At the HSE06 + spin-orbit coupling level, conduction-band electrons in InCa3As2N (Immm, no. 71) shows a largest ratio of power factor to scattering time at 600 K with a thermopower of at least 100 μV/K in magnitude of 4.6 ×10¹⁰ W/(m K² s).
According to r2SCAN + spin-orbit coupling, p-type carriers in Mg3Sr2H10 (C2/m, no. 12) has a thermoelectric power at 600 K and a carrier density of 1e+18 cm⁻³ of 687 μV K⁻¹, a thermoelectric power at 600 K and a carrier density of 1e+19 cm⁻³ of 489 μV K⁻¹, a thermoelectric power at 600 K and a carrier density of 1e+20 cm⁻³ of 294 μV K⁻¹ and a thermoelectric power at 600 K and a carrier density of 1e+21 cm⁻³ of 116 μV K⁻¹.
At the r2SCAN+U level, monoclinic manganese metagermanate shows a computed E_gap of 1.64 eV.
At the r2SCAN+U level, AlNiFrF6 (Imma, no. 74) (calculated at 300 K) shows a cubic anharmonicity of the forces at classical thermal amplitudes as a percentage of the harmonic term of 19, a percentage of the inverse lifetime of heat-carrying phonons due to four-phonon collisions of 14 and a Wigner coherence term as a percentage of total κL of 17.